DFT (PBEsol) run on TiVGe₂Si₂ (space group F222) finished: average DOS within approximately ±0.2 eV of the Fermi level = 0.348 states/eV per atom
DFT (PBEsol) run on Ti3Co2NiSi3 (space group Amm2), -1.5% uniaxial strain along [100] finished: average DOS within approximately ±0.2 eV of the Fermi level = 0.795 states/eV per atom, E_strained − E_unstrained = 2.016 meV/atom, uniaxial stress σ (positive in tension) = -2.904 GPa
DFT (PBEsol) run on Mg2Pb (space group Fm-3m) finished: average DOS within approximately ±0.2 eV of the Fermi level = 0.089 states/eV per atom
DFT (PBE) run on WVN₂ (space group P6₃/mmc), +3.6% uniaxial strain along [11-20] finished: average DOS within approximately ±0.2 eV of the Fermi level = 0.298 states/eV per atom, E_strained − E_unstrained = 20.60 meV/atom, uniaxial stress σ (positive in tension) = 18.86 GPa
DFT-LDA run on NiAs-type MoN (space group P6₃/mmc), +1% biaxial strain in the (0001) plane finished: average DOS within approximately ±0.2 eV of the Fermi level = 0.467 states/eV per atom, average Fermi velocity = 6.912 10⁵ m/s
DFT-LDA run on MnFePtNi (space group Cmmm), at 4.5 GPa (remark: doubtful) finished: average DOS within approximately ±0.2 eV of the Fermi level = 1.322 states/eV per atom
DFT (PBE) run on Ta₂PbSiGe₄ (space group P4̄2m), +2% biaxial strain in the (001) plane finished: average DOS within approximately ±0.2 eV of the Fermi level = 0.680 states/eV per atom, E_strained − E_unstrained = 2.663 meV/atom, half-trace of the in-plane stress tensor (compression negative) = 0.756 GPa
DFT-LDA run on Mn₂BiAs (space group P6̄m2) finished: average DOS within approximately ±0.2 eV of the Fermi level = 0.572 states/eV per atom, average Fermi velocity = 3.918 10⁵ m/s, spin polarization near the Fermi level = 4.44 %, largest single-site spin moment (m_max) = 3.328 μ_B
DFT (PBEsol) run on TaCrMo2N4 (space group P-6m2) finished: average DOS within approximately ±0.2 eV of the Fermi level = 0.466 states/eV per atom
optB88-vdW run on HfNb₂MoN₄ (space group P2/m), +2% biaxial strain in the (001) plane finished: average DOS within approximately ±0.2 eV of the Fermi level = 0.314 states/eV per atom
PBE+D3 run on InTe (space group P6₃/mmc) finished: average DOS within approximately ±0.2 eV of the Fermi level = 0.345 states/eV per atom, G_VRH = 23.81 GPa, polycrystalline Young's modulus (Hill) = 60.39 GPa, isotropic Poisson ratio (VRH) = 0.268, longitudinal wave velocity of the polycrystalline aggregate = 3.384 km s⁻¹, transverse elastic wave velocity in the polycrystal = 1.905 km s⁻¹
RPBE run on Bi (space group Pmma), started as Pmma (remark: doubtful) finished: average DOS within approximately ±0.2 eV of the Fermi level = 0.530 states/eV per atom
r2SCAN meta-GGA run on rock-salt LaP (space group Fm-3m), +3.6% shear strain between [110] and [001] (remark: doubtful: the k-mesh, or the interpolation on it, may be too coarse) finished: average DOS within approximately ±0.2 eV of the Fermi level = 0.068 states/eV per atom
DFT (PBE) run on GaTa (space group Cmmm), +1.5% uniaxial strain along [010] finished: average DOS within approximately ±0.2 eV of the Fermi level = 0.429 states/eV per atom, average Fermi velocity = 5.369 10⁵ m/s, E_strained − E_unstrained = 1.427 meV/atom, uniaxial stress σ (positive in tension) = 2.246 GPa
RPBE run on CrP₂ (space group P6/mmm) (remark: not the ground state) finished: average DOS within approximately ±0.2 eV of the Fermi level = 0.916 states/eV per atom, average Fermi velocity = 4.008 10⁵ m/s, spin polarization near the Fermi level = 40.52 %, largest single-site spin moment (m_max) = 2.052 μ_B
DFT (PBEsol) run on Ru2MoCN2 (space group P3m1) finished: average DOS within approximately ±0.2 eV of the Fermi level = 0.378 states/eV per atom
vdW-DF run on HgGeS₂ (space group P6̄m2), on the lattice of HgSnS2 finished: average DOS within approximately ±0.2 eV of the Fermi level = 0.189 states/eV per atom
DFT (PBEsol) run on Pb2SbVO6 (space group Pmm2) finished: average DOS within approximately ±0.2 eV of the Fermi level = 0.305 states/eV per atom, spin polarization near the Fermi level = 80.93 %, largest single-site spin moment (m_max) = 1.128 μ_B
r2SCAN meta-GGA run on Fe₂PtCo (space group Cmmm) finished: average DOS within approximately ±0.2 eV of the Fermi level = 0.852 states/eV per atom, average Fermi velocity = 3.313 10⁵ m/s, spin polarization near the Fermi level = -67.73 %, largest single-site spin moment (m_max) = 2.961 μ_B
r2SCAN meta-GGA run on LiAg₂Ga (space group Fm3̄m) finished: average DOS within approximately ±0.2 eV of the Fermi level = 0.260 states/eV per atom, average Fermi velocity = 12.71 10⁵ m/s
LAK run on B1 ScSb finished: average DOS within approximately ±0.2 eV of the Fermi level = 0.146 states/eV per atom
DFT-LDA run on Zr₂NCl (space group P6̄m2) finished: average DOS within approximately ±0.2 eV of the Fermi level = 0.370 states/eV per atom, average Fermi velocity = 3.958 10⁵ m/s
MS2 run on TaMoSeTe₃, freestanding sheet, +2% uniaxial strain in its plane, at right angles to a shortest lattice vector finished: average DOS within approximately ±0.2 eV of the Fermi level = 0.701 states/eV per atom
SCAN run on SbO₂ (space group I4₁/amd) finished: average DOS within approximately ±0.2 eV of the Fermi level = 0.211 states/eV per atom
SCAN run on PbSi₃C₂Ge₂ (space group Amm2) finished: average DOS within approximately ±0.2 eV of the Fermi level = 0.226 states/eV per atom
r2SCAN meta-GGA run on BaFeO3 (space group Pm-3m), +1.5% shear strain between [001] and [110] finished: average DOS within approximately ±0.2 eV of the Fermi level = 0.120 states/eV per atom, spin polarization near the Fermi level = 80.98 %, largest single-site spin moment (m_max) = 3.288 μ_B, E_strained − E_unstrained = 1.058 meV/atom, shear stress = 1.854 GPa
DFT-LDA run on TiMoVN₃ (space group Imm2) finished: average DOS within approximately ±0.2 eV of the Fermi level = 0.632 states/eV per atom
DFT-LDA run on Fe₂CoNi (space group Cm), at 5 GPa finished: average DOS within approximately ±0.2 eV of the Fermi level = 1.031 states/eV per atom, average Fermi velocity = 2.387 10⁵ m/s, spin polarization near the Fermi level = -46.74 %, largest single-site spin moment (m_max) = 2.491 μ_B
RPBE run on HfN (space group P6₃mc) finished: average DOS within approximately ±0.2 eV of the Fermi level = 0.714 states/eV per atom, average Fermi velocity = 4.090 10⁵ m/s, G_VRH = 45.21 GPa, polycrystalline Young's modulus (Hill) = 125.2 GPa, relative energy (rocksalt phase = 0) = 406.3 meV/atom, isotropic Poisson ratio (VRH) = 0.384; vs measured: HfN (Fm-3m): shear modulus 141 GPa (isotropic average), Young's modulus 420 GPa (ceramic, 298 K, 5% porosity); HfN (cubic, Fm-3m): Poisson's ratio 0.25
PBE+D3(BJ) run on AlB2N2P (space group Imm2), -3.6% biaxial strain in the (001) plane finished: average DOS within approximately ±0.2 eV of the Fermi level = 0.104 states/eV per atom
DFT (PBE) run on K2Ba3Sr3 (space group R3m) finished: average DOS within approximately ±0.2 eV of the Fermi level = 1.414 states/eV per atom
DFT (PBE) run on Co3PtNi3 (space group R3m) finished: average DOS within approximately ±0.2 eV of the Fermi level = 1.231 states/eV per atom, spin polarization near the Fermi level = -72.82 %, largest single-site spin moment (m_max) = 1.757 μ_B